First-principles data

Y2Cu2O5 (Pna21) by r2SCAN+U → calculated Eg^dir 2.07 eV
Cu2NaKSe2 (P-3m1, trigonal) by HSE06 hybrid DFT → calculated Eg^dir 1.23 eV, calculated band gap with SOC 1.18 eV, mass density 4.30 g/cm3, ΔE vs. competing phases 0 meV per atom
Pd2Sr3O5 (Immm, orthorhombic) by HSE06 hybrid DFT → calculated Eg^dir 1.54 eV
Ga2Ge2O7 (C2/c, monoclinic) by HSE06 hybrid DFT → calculated Eg^dir 4.79 eV
RhTi3V4S14 (P3) by HSE06 hybrid DFT → calculated Eg^dir 0.70 eV
BaCu2O2 (I41/amd) by HSE06 hybrid DFT → calculated Eg^dir 2.61 eV, calculated band gap with SOC 2.57 eV, mass density 5.92 g/cm3, ΔE vs. competing phases -51 meV per atom
GaSbO4 (P21/c, monoclinic) by HSE06 hybrid DFT → calculated Eg^dir 3.04 eV, calculated band gap with SOC 3.04 eV
ZnSO4 (F-43m) by r2SCAN meta-GGA → calculated Eg^dir 5.27 eV
Cu3Hg2Al3Te8 (P-4) by HSE06 hybrid DFT → calculated Eg^dir 1.40 eV, calculated band gap with SOC 1.16 eV
Ta4Ba5O15 (P63mc, hexagonal) by HSE06 hybrid DFT → calculated Eg^dir 4.44 eV, mass density 7.82 g/cm3, ΔE vs. competing phases 22 meV per atom
LaBO3 (R-3c, rhombohedral) by HSE06 hybrid DFT → calculated Eg^dir 6.31 eV
CaSn2Ru(SO4)6 (R3) by HSEsol → calculated Eg^dir 1.68 eV, calculated band gap with SOC 1.57 eV, mass density 3.39 g/cm3, ΔE vs. competing phases 10 meV per atom